First-principles data

| formula | space group | functional | remark | enthalpy of formation [eV atom⁻¹] |
|---|---|---|---|---|
| CaLi4P2 | R-3m | GGA-PBEsol | - | -0.86 |
| AuPS₂ | Pm | r2SCAN+D3(BJ) | - | -0.21 |
| MoWGe₄ | Cmmm | GGA-PBEsol | - | -0.14 |
| HfNbIn | I4mm | r2SCAN+SOC | - | -0.09 |
| CaAl2As2 | R-3m | vdW-DF3-opt2 | doubtful: it includes the strain energy of another functional's geometry | -0.73 |
| CaIn2S4 | Fd-3m | SOGGA | doubtful: it includes the strain energy of another functional's geometry | -0.95 |
| CaCdF₄ | I4₁/amd | WC | - | -3.34 |
| SrPbHf₂O₆ | Imm2 | DFT-LDA | doubtful: it includes the strain energy of another functional's geometry | -3.37 |
| Ta₃Mo | P4/nmm | MACE-MPA-0 (machine-learned potential) | - | -0.11 |
| CuSnTe₂ | R3̄m | rSCAN | - | -0.10 |
| BaSrAsSbO₆ | Cm | HSE06 hybrid DFT | - | -1.99 |
| Ag₂AlInSeS₃ | P1 | HSE06 hybrid DFT | - | -0.71 |
| Ba₃SrPb₂S₈ | C2 | WC | doubtful: it includes the strain energy of another functional's geometry | -1.29 |
| In₃AlN₄ | R3m | r2SCAN+D3(BJ) | - | -0.42 |
| LaAu₂Cd₂ | I4/mmm | GGA-PBEsol | - | -0.53 |
| Zn₂GeO₄ | I4̄2m | rSCAN | doubtful: it includes the strain energy of another functional's geometry | -1.72 |